Simulation summary

La$_2$CoBi$_4$ (P$\bar{4}$m2, no. 115)
functional: DFT-r2SCAN
net moment: 0.00 μB/atom

UReO$_6$ (R32, no. 155)
functional: r2SCAN+rVV10
net moment: 0.00 μB/atom